Calculated properties

[PBEsol] Ni3Cu3Al2 (space group R3m), Ag substituting for Cu (next to 4 Al, 1 Cu and 3 Ni), 1 in 12: substitution energy E_sub = 0.73 eV
[r²SCAN] Fe15Ni (space group Pm-3m), Cr substituting for Fe (site 4 of 4), 1 in 30 (remark: doubtful): substitution energy E_sub = 0.29 eV